In3BAs2Sb2 (space group #8) / MACE-MPA-0+D3(BJ) (machine-learned potential) / bulk modulus B: 57 GPa
Pt3Pd5 (space group R-3m), neutral Pt vacancy, 32-atom cell, Pt-rich / rVV10 (remark: doubtful: it includes the strain energy of another functional's geometry) / energy of formation: 0.8 eV
GdCuS2 (space group P21/c) / PBEsol / largest local magnetic moment (spin contribution): 6.912 Bohr magnetons
TiNbMoCo (space group #216) / PBEsol / density of states within about 0.4 eV of the Fermi energy: 0.730 states/eV per atom / largest local magnetic moment (spin contribution): 0.000 Bohr magnetons
GaB4P4Sb (space group #82), Si-on-P substitution (Si_P), on 1 of 16 sublattice sites / r2SCAN+SOC (remark: doubtful: it includes the strain energy of another functional's geometry) / substitutional energy: 1.6 eV
Zr4NbGa3 (101) surface (space group #140), film thickness 4.7 Å / PBEsol / WF: 3.7 eV
Cu2CoSiO5 (space group C2/m) / HSE06 / theoretical largest Eg near the Fermi energy: 3.021 eV / theoretical gap between the highest occupied and lowest unoccupied levels: 3.021 eV / largest local magnetic moment (spin contribution): 2.693 Bohr magnetons
WInO4 (010) surface (space group #65), film thickness 10.5 Å / HSEsol / WF: 4.3 eV
CrMoAg6S8 (space group #38) / SevenNet-0 (machine-learned potential) / volume per atom: 23 Å^3/atom
CeSb (001) surface (space group #225), film thickness 9.4 Å / MACE-MPA-0 (machine-learned potential) / E_surf: 0.6 J/m²
Ba2SrAg6 (space group #191) / r²SCAN / E_f: -0.3 eV atom⁻¹
NiSn3 (0001) surface (space group #176), film thickness 4.0 Å / r²SCAN / WF: 4.3 eV
δ-MoN (space group P63mc), Li substituting for Mo (site 1 of 2), 1 in 16 / r2SCAN+SOC (remark: doubtful: a reported test of magnetic order or of stability may not show what is said of it) / substitutional energy: -0.8 eV
Cr2TiW2N5 (space group #156), C-on-N substitution (C_N) (site 1 of 5), on 1 of 20 sublattice sites / r²SCAN (remark: doubtful) / density of states within about 0.4 eV of the Fermi energy: 0.430 states/eV per atom / spin polarisation near the Fermi level: 46.79 % / total spin magnetic moment of the cell: 8.736 Bohr magnetons / largest local magnetic moment (spin contribution): 2.346 Bohr magnetons
CsRbAg6Te2S2 (space group Cm) / HSE06 / volume per atom: 36 Å^3/atom
HfTiMo2N2 (space group #6), neutral Hf vacancy defect (Vac_Hf), supercell size: 24 atoms, reference: pure elements / HSE06 (remark: doubtful: it includes the strain energy of another functional's geometry) / energy of formation: 2.6 eV
NaCNS (space group Pnma) / PBEsol / theoretical band-gap energy: 4.1 eV
Mg6Pd2Zn (11-20) surface (space group #164), film thickness 4.6 Å / HSE06 (remark: doubtful: it includes the strain energy of another functional's geometry) / E_surf: 0.8 J/m²
Sr2ZnAsBi (space group #11), neutral Ar interstitial (Ar_i), supercell size: 30 atoms, reference: pure elements / r²SCAN / energy of formation: 1.9 eV
MgAg2GeSe4 (100) surface (space group #82), film thickness 14.8 Å / optB86b-vdW / electron affinity χ: 5.2 eV
NaLiAu2Br4 (space group P2/m) / LDA (remark: doubtful) / reciprocal of the direction-averaged inverse hole effective mass: 1.328 m0
Mg2Cd3S5 (space group #166) / HSE06 (remark: doubtful: it includes the strain energy of another functional's geometry) / E_f: -1.0 eV atom⁻¹
Ta2Co (space group I4/mcm), As substituting for Co, 1 in 8 / v2-sregTM / density of states within about 0.4 eV of the Fermi energy: 0.897 states/eV per atom
Mn2Fe3Co (space group #156), Zn-on-Co substitution (Zn_Co), on 1 of 6 sublattice sites / PBEsol / cell length a: 3.948 Å / cell length c: 4.837 Å / average distance from the dopant site to its 8 nearest neighbors: 2.461 Å / volume change per atom: 0.691 %
Al2PSb (110) surface (space group #122), film thickness 8.2 Å / LDA / theoretical band-gap energy: 1.0 eV
Ti3CrC4 (space group #166), Sc-on-Ti substitution (Sc_Ti) (site 2 of 2), on 1 of 12 sublattice sites / PET-OMat-S (machine-learned potential) / substitutional energy: 1.2 eV
Ca4PdAg (space group #124) / PBEsol / E_f: -0.4 eV atom⁻¹
WNi7 (space group #187), Mn-on-Ni substitution (Mn_Ni) (site 3 of 3), on 1 of 21 sublattice sites / r2SCAN+rVV10 (remark: doubtful: the cells may be in different spin or electronic states, so their differences needn't come from the stated change) / density of states within about 0.4 eV of the Fermi energy: 1.069 states/eV per atom / total spin magnetic moment of the cell: 6.31 Bohr magnetons
PtNi2CuAl4 (110) surface (space group #99), film thickness 8.2 Å / PBEsol / WF: 4.8 eV
HfNiAuAl (10-10) surface (space group #164), film thickness 11.0 Å / PBEsol / WF: 4.0 eV
ScCuZnAl (space group #216), Y-on-Sc substitution (Y_Sc), on 1 of 8 sublattice sites / MACE-MPA-0 (machine-learned potential) / substitutional energy: 0.2 eV
Fe4PdNi7 (space group #65) / PET-OMat-S (machine-learned potential) / volume per atom: 11 Å^3/atom